{"compound": "single Pd adatom at a close-packed step on the Rh(100) surface", "method": "transition-state theory on r2SCAN+rVV10 with PBEsol's prefactor", "remark": "this method missed its lab check on barriers; the program warned about an electronic state; the slab's magnetism may be an artefact", "per-path rate constant for adatom hopping on the terrace at 25 °C [s⁻¹]": 0.042, "per-path rate constant for adatom hopping on the terrace at 100 °C [s⁻¹]": 25, "per-path rate constant for adatom hopping on the terrace at 250 °C [s⁻¹]": 38000, "per-path rate constant for adatom hopping on the terrace at 400 °C [s⁻¹]": 2.2e+06}
{"compound": "Ag/Re(0001) (single adatom, B step, triangular microfacet)", "method": "transition-state theory on RPBE with r2SCAN+rVV10's prefactor", "remark": "the same calculation in r2SCAN+rVV10 missed its lab check on barriers; only a scale, as the barrier is under 3 kT", "per-path rate constant for adatom hopping on the terrace at 25 °C [s⁻¹]": 8.2e+10, "per-path rate constant for adatom hopping on the terrace at 100 °C [s⁻¹]": 1.4e+11, "per-path rate constant for adatom hopping on the terrace at 250 °C [s⁻¹]": 2.7e+11, "per-path rate constant for adatom hopping on the terrace at 400 °C [s⁻¹]": 3.8e+11}
{"compound": "Ag/Pd(111) (single adatom, B step, triangular microfacet)", "method": "transition-state theory on PBEsol", "remark": "the same calculation in r2SCAN+rVV10 missed its lab check on barriers; the program warned about an electronic state; only a scale, as the barrier is under 3 kT", "per-path rate constant for adatom hopping on the terrace at 100 °C [s⁻¹]": 1e+11, "per-path rate constant for adatom hopping on the terrace at 250 °C [s⁻¹]": 2.1e+11, "per-path rate constant for adatom hopping on the terrace at 400 °C [s⁻¹]": 3.2e+11}
{"compound": "Bi/Hf(0001) (single adatom, B step, triangular microfacet)", "method": "transition-state theory on RPBE with PBEsol's prefactor", "remark": "the same calculation in r2SCAN+rVV10 missed its lab check on barriers", "per-path rate constant for adatom hopping on the terrace at 25 °C [s⁻¹]": 4.8e+09, "per-path rate constant for adatom hopping on the terrace at 100 °C [s⁻¹]": 1.4e+10, "per-path rate constant for adatom hopping on the terrace at 250 °C [s⁻¹]": 4.9e+10}
{"compound": "single Bi adatom at a close-packed step on the Cu(100) surface", "method": "transition-state theory on RPBE with r2SCAN+rVV10's prefactor", "remark": "the same calculation in r2SCAN+rVV10 missed its lab check on barriers", "per-path rate constant for adatom hopping on the terrace at 25 °C [s⁻¹]": 5500, "per-path rate constant for adatom hopping on the terrace at 100 °C [s⁻¹]": 280000, "per-path rate constant for adatom hopping on the terrace at 250 °C [s⁻¹]": 2.5e+07, "per-path rate constant for adatom hopping on the terrace at 400 °C [s⁻¹]": 2.9e+08}
{"compound": "single Fe adatom at an A step (with a square microfacet) of Os(0001)", "method": "transition-state theory on r2SCAN+rVV10", "remark": "this method missed its lab check on barriers", "per-path rate constant for adatom hopping on the terrace at 25 °C [s⁻¹]": 4.2e+07, "per-path rate constant for adatom hopping on the terrace at 100 °C [s⁻¹]": 4e+08, "per-path rate constant for adatom hopping on the terrace at 250 °C [s⁻¹]": 5.2e+09, "per-path rate constant for adatom hopping on the terrace at 400 °C [s⁻¹]": 2.1e+10}
{"compound": "a single Ni adatom at a close-packed step of Pt(100)", "method": "transition-state theory on RPBE with r2SCAN+rVV10's prefactor", "remark": "the same calculation in r2SCAN+rVV10 missed its lab check on barriers", "per-path rate constant for adatom hopping on the terrace at 25 °C [s⁻¹]": 0.0039, "per-path rate constant for adatom hopping on the terrace at 100 °C [s⁻¹]": 4.1, "per-path rate constant for adatom hopping on the terrace at 250 °C [s⁻¹]": 11000, "per-path rate constant for adatom hopping on the terrace at 400 °C [s⁻¹]": 910000}
{"compound": "single Sb adatom at a close-packed step of fcc Co(100)", "method": "transition-state theory on RPBE", "remark": "the same calculation in r2SCAN+rVV10 missed its lab check on barriers", "per-path rate constant for adatom hopping on the terrace at 25 °C [s⁻¹]": 320, "per-path rate constant for adatom hopping on the terrace at 100 °C [s⁻¹]": 30000, "per-path rate constant for adatom hopping on the terrace at 250 °C [s⁻¹]": 5.4e+06, "per-path rate constant for adatom hopping on the terrace at 400 °C [s⁻¹]": 9.6e+07}